La3Pt2Si2N3 in I4/mmm / r2SCAN meta-GGA / elastic shear modulus 68.3 GPa / elastic modulus 178 GPa / transverse contraction ratio 0.30 / mass density 8.74 g cm⁻³ / incompressibility K 147 GPa / elastic anisotropy (universal index) 0.30
tetragonal LaMg$_2$GaGe in No. 107 / r2SCAN meta-GGA / elastic shear modulus 41.6 GPa / elastic modulus 102 GPa / transverse contraction ratio 0.22 / mass density 4.85 g cm⁻³ / incompressibility K 61.7 GPa / elastic anisotropy (universal index) 0.10
monoclinic Ba$_2$CaLaSe$_4$ in No. 10 / r²SCAN+rVV10 / elastic shear modulus 29.5 GPa / elastic modulus 74.3 GPa / transverse contraction ratio 0.26 / mass density 5.15 g cm⁻³ / incompressibility K 51.5 GPa / elastic anisotropy (universal index) 1.4
ScRh2Si3 in I4/mmm / r2SCAN meta-GGA / elastic shear modulus 64.5 GPa / elastic modulus 171 GPa / transverse contraction ratio 0.32 / mass density 5.83 g cm⁻³ / incompressibility K 160 GPa / elastic anisotropy (universal index) 0.13
orthorhombic Ag$_2$SbAsSe$_4$ in No. 74 / r2SCAN meta-GGA / elastic shear modulus 23.7 GPa / elastic modulus 63.6 GPa / transverse contraction ratio 0.34 / mass density 6.67 g cm⁻³ / incompressibility K 67.0 GPa / elastic anisotropy (universal index) 0.28
monoclinic Mo$_8$O$_{23}$ in No. 13 / r²SCAN+U / elastic shear modulus 47.8 GPa / elastic modulus 123 GPa / transverse contraction ratio 0.29 / mass density 4.24 g cm⁻³ / incompressibility K 85.0 GPa / elastic anisotropy (universal index) 0.65
La2Co2In in Cmmm / r2SCAN meta-GGA / elastic shear modulus 27.7 GPa / elastic modulus 71.8 GPa / transverse contraction ratio 0.29 / mass density 7.05 g cm⁻³ / incompressibility K 56.8 GPa / elastic anisotropy (universal index) 0.46
Zr2Pt2In in P4/mbm / r2SCAN meta-GGA / elastic shear modulus 61.4 GPa / elastic modulus 163 GPa / transverse contraction ratio 0.33 / mass density 11.7 g cm⁻³ / incompressibility K 160 GPa / elastic anisotropy (universal index) 0.18